Calculated properties

the reaction chain-C6* → CCCC* + C2* on Ru(0001), chain-C6: a chain of bare carbon atoms by optB88-vdW//rev-vdW-DF2 (remark: not checked against measurements) => ΔE_rxn (species adsorbed separately) 0.04 eV
Si(100)(2×1)-Cl, one Cl atop each dimer atom, etch step (*Si)SiCl3 → *SiCl + SiCl2(g) (SiCl2 leaving; once the site has reacted with 2 Cl2), 1.18 nm² cell by ωB97M-V//r2SCAN+rVV10 with a CCSD(T) cluster correction (remark: r2SCAN+rVV10 missed its lab check on desorption; includes the strain of a crowded layer) => energy of reaction with the products at infinite separation 0.83 eV, product desorption energy 0.10 eV
the reaction SiF* → F* + Si* on Mo(111) by optB88-vdW//rev-vdW-DF2 (remark: not checked against measurements) => ΔE_rxn (species adsorbed separately) -0.50 eV
OH-terminated amorphous SiO2 (4.1 OH nm⁻²), reaction O-H* + HfCl4 → O-HfCl3* + HCl at a full inhibitor layer of 2,2,6,6-tetramethyl-3,5-heptanedione (enol) (bound by Hthd + OH* → C11H19O2* + H2O; 1.4 per nm²), 1.45 nm² cell by HSE06-D3(BJ)//r2SCAN+rVV10 (remark: not checked against measurements; one patch of a glass that a learned potential made; the reference layer relaxed to a lower form; the slab has a lower form) => E(adsorbed products) − E(separated reactants) -0.60 eV, overall reaction energy, separated reactants to separated products -0.78 eV
ligand-elimination step WBr* + H* → W* + HBr* on W(110) by optB88-vdW//rev-vdW-DF2 (remark: this method puts whole depositions too far uphill) => ΔE_rxn (species adsorbed separately) 2.32 eV
CHC(CF2)O* → CHC(CF)O* + F* on Cu(111) by optB88-vdW//rev-vdW-DF2 (remark: not checked against measurements) => ΔE_rxn (species adsorbed separately) -0.01 eV
reaction HCl* → Cl* + H* on Mo/N-terminated β-Mo2N(001) by optB88-vdW//rev-vdW-DF2 (remark: not checked against measurements) => ΔE_rxn (species adsorbed separately) -1.96 eV
the reaction SiH3OC(CF3)(CHC(CF3)(O))* → SiH2OC(CF3)(CHC(CF3)(O))* + H* on Ir(211) by rev-vdW-DF2 (remark: not checked against measurements; a pose with a barely broken bond is lower) => ΔE_rxn (species adsorbed separately) -1.78 eV